We ran RPBE on r²SCAN geometries on Pt on Nb's site in amorphous NbN (mean over sites) (remark: not checked against measurements; a learned potential made the glass; some hops don't start from their lowest state; some hops end in hardly any well; sites were chosen for an easy hop of the host's atom) and found that its migration energy for exchange with a neighbouring Nb vacancy is 0.77 eV. We ran r2SCAN meta-GGA on Sn substituted at the Nb position in non-crystalline Ni₆₀Nb₄₀ (mean over sites) (remark: not checked against measurements; a learned potential made the glass; only 2 sites gave a value; sites were chosen for an easy hop of the host's atom) and found that its migration energy for exchange with a neighbouring Nb vacancy is 0.46 eV.